| Formula | Symmetry | Case | Theory | Remark | Result |
|---|---|---|---|---|---|
| Mg4PdAg2 | R-3m | Hg substituting for Ag, 1 in 8 | rev-vdW-DF2 | doubtful: it includes the strain energy of another functional's geometry | substitution energy -0.17 eV |
| Cs4TlCl5 | I4 | - | MACE-MPA-0 (machine-learned potential) | - | shear modulus (Hill average) 5.54 GPa; Young's modulus (Hill average) 14.43 GPa; elastic constant C11 24.83 GPa; elastic constant C12 8.44 GPa; elastic constant C13 5.73 GPa; elastic constant C33 20.55 GPa |